DFT results

α-cristobalite SiO2(101) with 4.9 single silanols per nm², reaction O-H* + Al(OiPr)3 → O-Al(OiPr)2* + iPrOH (first ligand exchange), 1.63 nm² cell by HSE06-D3(BJ)//r²SCAN+rVV10 (remark: not checked against measurements) -> adsorption energy E_ads of the reactant (negative = exothermic) -2.19 eV, overall reaction energy ΔE (isolated reactants → isolated products) -1.74 eV, final-state energy with the by-product desorbed, referenced to the isolated reactants (best site found) -1.92 eV, reaction energy from isolated reactants to adsorbed products (before desorption) -2.70 eV, gaseous product desorption energy 0.96 eV
ferroelectric orthorhombic HfO2, fluorine atom occupying an oxygen lattice site neighboring a fluorine atom occupying an oxygen lattice site, charge -1, spin 1/2, on the O site with 3 Hf at a mean 2.10 Å and the O site with 4 Hf at a mean 2.18 Å, about C1 symmetry, nucleus: F with 3 Hf at 2.19 to 2.35 Å, 1 F at 2.24 Å and 3 O at 2.40 to 2.47 Å, part of the defect, 5.13 Å from the atom with the most spin by HSE06 (remark: this charge is never the stable one; the electron may be partly the host's own) -> net unpaired spin inside the atomic Voronoi polyhedron 0.001 electrons